Simulation summary

r²SCAN+rVV10 run on In3Sb (Pmmm) (remark: metallic, and in good metals electrons carry most of the heat) finished: Pugh's ratio B/G = 4.34, longitudinal sound velocity vL = 2.77 km/s, sound velocity vT (shear mode) = 1.16 km/s, mean sound speed = 1.31 km/s, TD = 131 K, theoretical minimum κL = 0.32 W m⁻¹ K⁻¹
DFT (r2SCAN) run on Ti2AuSn (I4/mmm) (remark: metallic, and in good metals electrons carry most of the heat) finished: Pugh's ratio B/G = 1.86, longitudinal sound velocity vL = 4.84 km/s, sound velocity vT (shear mode) = 2.70 km/s, mean sound speed = 3.01 km/s, TD = 342 K, theoretical minimum κL = 0.83 W m⁻¹ K⁻¹
r²SCAN+rVV10 run on C16H13ClN2S (P-1) finished: Pugh's ratio B/G = 2.15, longitudinal sound velocity vL = 3.44 km/s, sound velocity vT (shear mode) = 1.84 km/s, mean sound speed = 2.06 km/s, TD = 284 K, theoretical minimum κL = 0.85 W m⁻¹ K⁻¹
DFT (r2SCAN) run on Sc3MoAl8 (R3m) (remark: metallic, and in good metals electrons carry most of the heat) finished: Pugh's ratio B/G = 1.23, longitudinal sound velocity vL = 7.92 km/s, sound velocity vT (shear mode) = 4.94 km/s, mean sound speed = 5.45 km/s, TD = 631 K, theoretical minimum κL = 1.5 W m⁻¹ K⁻¹
DFT (r2SCAN) run on La2Ni3PdGa2 (P3m1) (remark: metallic, and in good metals electrons carry most of the heat) finished: Pugh's ratio B/G = 2.79, longitudinal sound velocity vL = 4.16 km/s, sound velocity vT (shear mode) = 2.05 km/s, mean sound speed = 2.30 km/s, TD = 257 K, theoretical minimum κL = 0.65 W m⁻¹ K⁻¹
DFT (r2SCAN) run on Zr8C3ON4 (R-3m) (remark: metallic, and in good metals electrons carry most of the heat) finished: Pugh's ratio B/G = 1.48, longitudinal sound velocity vL = 8.13 km/s, sound velocity vT (shear mode) = 4.84 km/s, mean sound speed = 5.36 km/s, TD = 689 K, theoretical minimum κL = 1.8 W m⁻¹ K⁻¹
DFT (r2SCAN) run on MgAg8Ga2 (C2/m) (remark: metallic, and in good metals electrons carry most of the heat) finished: Pugh's ratio B/G = 3.68, longitudinal sound velocity vL = 3.75 km/s, sound velocity vT (shear mode) = 1.68 km/s, mean sound speed = 1.89 km/s, TD = 219 K, theoretical minimum κL = 0.60 W m⁻¹ K⁻¹
DFT (r2SCAN) run on YPdIn2 (I4mm) (remark: metallic, and in good metals electrons carry most of the heat) finished: Pugh's ratio B/G = 2.01, longitudinal sound velocity vL = 4.30 km/s, sound velocity vT (shear mode) = 2.35 km/s, mean sound speed = 2.62 km/s, TD = 280 K, theoretical minimum κL = 0.64 W m⁻¹ K⁻¹
DFT (r2SCAN) run on KYC8O8 (P4/mcc) finished: Pugh's ratio B/G = 1.51, longitudinal sound velocity vL = 5.94 km/s, sound velocity vT (shear mode) = 3.52 km/s, mean sound speed = 3.90 km/s, TD = 503 K, theoretical minimum κL = 1.4 W m⁻¹ K⁻¹
DFT (r2SCAN) run on Cu4AuZn4 (I4/mmm) (remark: metallic, and in good metals electrons carry most of the heat) finished: Pugh's ratio B/G = 3.51, longitudinal sound velocity vL = 4.32 km/s, sound velocity vT (shear mode) = 1.96 km/s, mean sound speed = 2.21 km/s, TD = 280 K, theoretical minimum κL = 0.83 W m⁻¹ K⁻¹
DFT (r2SCAN) run on Sc3MgGa (Cmcm) (remark: metallic, and in good metals electrons carry most of the heat) finished: Pugh's ratio B/G = 1.71, longitudinal sound velocity vL = 5.69 km/s, sound velocity vT (shear mode) = 3.26 km/s, mean sound speed = 3.62 km/s, TD = 389 K, theoretical minimum κL = 0.88 W m⁻¹ K⁻¹
r²SCAN+rVV10 run on In3BiTe (P2_1/m) (remark: metallic, and in good metals electrons carry most of the heat) finished: Pugh's ratio B/G = 1.47, longitudinal sound velocity vL = 2.49 km/s, sound velocity vT (shear mode) = 1.49 km/s, mean sound speed = 1.65 km/s, TD = 155 K, theoretical minimum κL = 0.30 W m⁻¹ K⁻¹